Calculated properties

- rhombohedral Y8AuGe3Te4 in R-3m: r²SCAN+rVV10 N_4d(E_F) of Y in states/(eV·Y atom) 0.71, N_5d(E_F) of Au in states/(eV·Au atom) 0.096, N_4s(E_F) of Ge in states/(eV·Ge atom) 0.002, N_4p(E_F) of Ge in states/(eV·Ge atom) 0.14, N_5s(E_F) of Te in states/(eV·Te atom) 0.005, N_5p(E_F) of Te in states/(eV·Te atom) 0.082
- tetragonal CaRuIrAs2 in I-4m2: r²SCAN N_3d(E_F) of Ca in states/(eV·Ca atom) 0.32, N_4d(E_F) of Ru in states/(eV·Ru atom) 0.46, N_5d(E_F) of Ir in states/(eV·Ir atom) 0.26, N_4s(E_F) of As in states/(eV·As atom) 0.039, N_4p(E_F) of As in states/(eV·As atom) 0.23
- tetragonal Ag5Zn in P4/mmm: r²SCAN N_4d(E_F) of Ag in states/(eV·Ag atom) 0.037, N_3d(E_F) of Zn in states/(eV·Zn atom) 0.005
- monoclinic Y3SiTe2 in C2/c: r²SCAN+rVV10 N_4d(E_F) of Y in states/(eV·Y atom) 0.52, N_3p(E_F) of Si in states/(eV·Si atom) 0.096, N_5s(E_F) of Te in states/(eV·Te atom) 0.003, N_5p(E_F) of Te in states/(eV·Te atom) 0.057
- Mg4ZrAg in P4/mmm: r²SCAN N_4d(E_F) of Zr in states/(eV·Zr atom) 1.42, N_4d(E_F) of Ag in states/(eV·Ag atom) 0.021
- Ca4Ag5Sn3 in Cm: r²SCAN N_3d(E_F) of Ca in states/(eV·Ca atom) 0.32, N_4d(E_F) of Ag in states/(eV·Ag atom) 0.029, N_5s(E_F) of Sn in states/(eV·Sn atom) 0.019, N_5p(E_F) of Sn in states/(eV·Sn atom) 0.32
- tetragonal Mg2ZrIn4 in I4/mmm: r²SCAN N_4d(E_F) of Zr in states/(eV·Zr atom) 0.41, N_5s(E_F) of In in states/(eV·In atom) 0.034, N_5p(E_F) of In in states/(eV·In atom) 0.28
- CaYIr6B4 in Pmmm: r²SCAN N_3d(E_F) of Ca in states/(eV·Ca atom) 0.24, N_4d(E_F) of Y in states/(eV·Y atom) 0.67, N_5d(E_F) of Ir in states/(eV·Ir atom) 0.20, N_2p(E_F) of B in states/(eV·B atom) 0.085
- monoclinic La2Zn2N3 in C2/m: r²SCAN N_5d(E_F) of La in states/(eV·La atom) 0.12, N_4f(E_F) of La in states/(eV·La atom) 0.036, N_3d(E_F) of Zn in states/(eV·Zn atom) 0.010, N_2p(E_F) of N in states/(eV·N atom) 0.12
- triclinic NiPt in P-1: r²SCAN N_3d(E_F) of Ni in states/(eV·Ni atom) 1.00, N_5d(E_F) of Pt in states/(eV·Pt atom) 0.62
- monoclinic In3Sn2GeTe6 in C2/m: r²SCAN+rVV10 N_5s(E_F) of In in states/(eV·In atom) 0.40, N_5p(E_F) of In in states/(eV·In atom) 0.11, N_5s(E_F) of Sn in states/(eV·Sn atom) 0.094, N_5p(E_F) of Sn in states/(eV·Sn atom) 0.27, N_4s(E_F) of Ge in states/(eV·Ge atom) 0.046, N_4p(E_F) of Ge in states/(eV·Ge atom) 0.28
- monoclinic Na3CePa2Se6 in C2/m: r²SCAN+rVV10 N_5d(E_F) of Ce in states/(eV·Ce atom) 0.26, N_4f(E_F) of Ce in states/(eV·Ce atom) 0.69, N_6d(E_F) of Pa in states/(eV·Pa atom) 0.35, N_5f(E_F) of Pa in states/(eV·Pa atom) 0.91, N_4p(E_F) of Se in states/(eV·Se atom) 0.026